CCSD(T)//ωB97X-D3(BJ) gives the homogeneous gas reaction in which MoO₂Cl₂ and SiF₄ swap ligands to yield MoO₂ClF and SiClF₃ (remark: not checked against measurements; its basis overbinds saddles with such heavy atoms, so the barrier is probably too low) a 298 K activation enthalpy for the singlet channel measured from the separated-reactant asymptote of 109.1 kJ mol⁻¹.
CCSD(T)//ωB97X-D3(BJ) predicts that the protolysis reaction RhCl₃(g) + CH₃C(O)OH(g) → Rh(CH₃C(O)O)Cl₂(g) + HCl(g) (remark: the same calculation in ωB97M-V missed its lab check on activation energies; a ground state's spin is unsure; its basis overbinds saddles with such heavy atoms, so the barrier is probably too low) has a 298 K activation enthalpy for the singlet channel measured from the separated-reactant asymptote of -32.7 kJ mol⁻¹.
r2SCAN-D4//ωB97X-D3(BJ) predicts that the gas-phase reaction MoH2Cp2 + Si(NH2)4 → MoH2(NH2)Cp + Si(NH2)3(cyclo[CHCHCHCHCH]) (second reactant: a molecular model of an amino group; surface modeled: silicon nitride) (remark: not checked against measurements; the saddle lies below the separated products; another of the model's groups binds in the highest saddle, which may lie too low; a lower saddle may exist) has a 298 K activation enthalpy for the singlet channel measured from the separated-reactant asymptote of 233.7 kJ mol⁻¹.
r2SCAN-D4//ωB97X-D3(BJ) predicts that the gas-phase ligand exchange SiH2ClCH2CH3 + Zn(C2H5)2 → SiH2(CH2CH3)2 + Zn(C2H5)Cl (remark: not checked against measurements) has a 298 K activation enthalpy for the singlet channel measured from the separated-reactant asymptote of 80.0 kJ mol⁻¹.